Relaxed structures from a DFT study of the aqueous equilibrium [Rh(H2O)6]³⁺ + C6H5N3 ⇌ [Rh(C6H5N3)(H2O)5]³⁺ + H2O; ligand, in any protonation state: benzotriazole

They can include metastable forms and fragments. Learned potentials proposed many of the starting structures.

A dissolved species (6 C, 15 H, 3 N, 5 O and 1 Rh atoms, charge +3, singlet), relaxed in B3LYP-D4 in a continuum of water:
30
pbc="F F F"
Rh 1.22 0.122 1.158
C -2.057 -0.956 -1.233
C -2.961 -0.779 -2.293
C -2.76 0.348 -3.074
C -1.704 1.265 -2.817
C -0.811 1.089 -1.774
C -1.006 -0.052 -0.973
N -0.35 -0.56 0.127
N -0.913 -1.66 0.535
N -1.927 -1.909 -0.263
H -3.767 -1.488 -2.48
H -3.431 0.542 -3.913
H -1.596 2.136 -3.468
H 0.001 1.789 -1.583
O 2.874 0.816 2.218
O 2.138 0.824 -0.527
O 0.297 -0.483 2.878
O 0.364 1.954 1.442
O 2.135 -1.689 0.905
H 1.983 -2.298 1.652
H 2.164 0.186 -1.265
H -0.235 -1.295 2.759
H 2.655 1.521 2.855
H 0.302 2.494 0.632
H -2.499 -2.741 -0.101
H 3.104 -1.614 0.813
H -0.538 1.91 1.809
H 3.331 0.123 2.729
H 3.065 1.074 -0.351
H 0.922 -0.669 3.603

A dissolved species (6 C, 15 H, 3 N, 5 O and 1 Rh atoms, charge +3, singlet), relaxed in B3LYP-D4 in a continuum of water:
30
pbc="F F F"
Rh 1.229 0.135 1.19
C -2.031 -1.007 -1.197
C -2.938 -0.855 -2.258
C -2.766 0.275 -3.04
C -1.735 1.221 -2.783
C -0.84 1.071 -1.737
C -1.004 -0.074 -0.936
N -0.336 -0.565 0.165
N -0.87 -1.683 0.57
N -1.876 -1.958 -0.228
H -3.725 -1.587 -2.445
H -3.44 0.448 -3.881
H -1.65 2.093 -3.435
H -0.047 1.792 -1.547
O 2.836 0.791 2.342
O 2.123 0.812 -0.518
O 0.309 -0.448 2.92
O 0.38 1.972 1.452
O 2.175 -1.662 0.949
H 1.569 -2.425 0.899
H 2.308 0.104 -1.163
H -0.221 -1.263 2.813
H 3.703 0.706 1.904
H 0.313 2.501 0.635
H -2.424 -2.807 -0.069
H 2.798 -1.866 1.673
H -0.52 1.935 1.827
H 2.759 1.728 2.602
H 2.98 1.244 -0.341
H 0.943 -0.628 3.64

A dissolved species (6 C, 15 H, 3 N, 5 O and 1 Rh atoms, charge +3, singlet), relaxed in B3LYP-D4 in a continuum of water:
30
pbc="F F F"
Rh 0.368 1.642 -0.274
C -1.458 -2.123 0.041
C -1.499 -3.482 0.391
C -0.345 -3.991 0.964
C 0.808 -3.187 1.182
C 0.85 -1.847 0.836
C -0.317 -1.318 0.253
N -0.661 -0.068 -0.212
N -1.881 -0.063 -0.669
N -2.366 -1.275 -0.526
H -2.388 -4.088 0.219
H -0.315 -5.043 1.258
H 1.688 -3.646 1.638
H 1.737 -1.237 0.996
O -0.121 1.853 -2.248
O -1.302 2.636 0.357
O 0.928 1.514 1.687
O 2.058 0.637 -0.83
O 1.37 3.466 -0.369
H -3.322 -1.472 -0.833
H -1.006 1.51 -2.477
H -0.113 2.783 -2.542
H -2.126 2.299 -0.046
H -1.268 3.589 0.146
H 0.206 1.249 2.286
H 1.662 0.894 1.854
H 2.87 1.155 -0.669
H 2.066 0.412 -1.779
H 2.028 3.513 -1.086
H 1.851 3.686 0.45

A dissolved species (6 C, 15 H, 3 N, 5 O and 1 Rh atoms, charge +3, singlet), relaxed in B3LYP-D4 in a continuum of water:
30
pbc="F F F"
Rh -0.803 1.154 -0.941
C 1.039 -1.014 2.148
C 1.698 -2.125 2.697
C 1.938 -3.175 1.825
C 1.539 -3.127 0.46
C 0.891 -2.03 -0.082
C 0.642 -0.957 0.794
N 0.035 0.271 0.643
N 0.038 0.929 1.766
N 0.63 0.181 2.669
H 1.998 -2.151 3.745
H 2.447 -4.068 2.192
H 1.755 -3.986 -0.179
H 0.593 -1.994 -1.128
O -2.214 2.025 0.255
O -2.062 -0.434 -1.213
O 0.609 0.341 -2.174
O 0.441 2.758 -0.689
O -1.716 2.062 -2.577
H -1.618 -1.286 -1.381
H -1.901 2.149 1.174
H -2.175 2.893 -2.353
H 0.59 3.016 0.24
H 0.244 0.011 -3.016
H 0.731 0.532 3.624
H 0.112 3.558 -1.141
H -3.033 1.499 0.321
H 1.309 0.979 -2.41
H -1.098 2.282 -3.298
H -2.66 -0.292 -1.972

A dissolved species with 12 outer waters (6 C, 39 H, 3 N, 17 O and 1 Rh atoms, charge +3, singlet), relaxed in B3LYP-D4 in a continuum of water:
66
pbc="F F F"
Rh 0.315 0.002 0.485
C -2.77 -1.94 -1.602
C -3.743 -2.02 -2.613
C -3.822 -0.93 -3.464
C -2.968 0.199 -3.321
C -2.009 0.279 -2.325
C -1.921 -0.823 -1.452
N -1.117 -1.11 -0.371
N -1.418 -2.283 0.112
N -2.397 -2.792 -0.603
H -4.391 -2.891 -2.713
H -4.559 -0.933 -4.27
H -3.075 1.028 -4.024
H -1.357 1.142 -2.217
O 1.789 1.157 1.427
O 1.077 0.416 -1.367
O -0.472 -0.467 2.309
O -0.828 1.683 0.265
O 1.532 -1.651 0.607
H 1.217 -2.345 1.263
H 1.441 -0.407 -1.791
H -1.481 -0.444 2.338
H 2.689 0.773 1.244
H -0.235 2.474 0.214
H -2.775 -3.742 -0.357
H 2.462 -1.373 0.836
H -1.514 1.88 0.975
H 1.76 2.09 1.081
H 1.799 1.111 -1.4
H -0.132 0.132 3.026
O 1.222 3.454 0.214
H 1.34 4.37 0.506
H 1.825 3.305 -0.554
O 3.866 -0.401 0.879
H 4.605 -0.6 1.474
H 4.216 -0.46 -0.052
O -1.288 3.149 4.187
H -0.508 2.547 4.16
H -0.925 4.045 4.117
O -3.082 -0.349 2.293
H -3.504 -0.603 3.127
H -3.139 0.636 2.255
O -3.393 -5.26 0.024
H -3.808 -5.296 0.901
H -2.719 -5.958 0.042
O 0.701 1.256 3.979
H 1.195 0.942 4.751
H 1.356 1.371 3.258
O 2.086 -1.93 -2.129
H 1.717 -2.533 -2.792
H 1.843 -2.288 -1.252
O -2.656 2.312 2.042
H -3.276 2.988 1.727
H -2.199 2.694 2.843
O 0.38 -3.529 2.034
H -0.443 -3.272 1.569
H 0.225 -3.301 2.964
O 2.859 2.353 -1.618
H 3 2.57 -2.577
H 3.74 2.201 -1.242
O 4.553 -0.694 -1.707
H 4.534 0.149 -2.187
H 3.741 -1.167 -1.996
O 3.215 2.916 -4.242
H 2.952 3.82 -4.478
H 2.673 2.348 -4.813
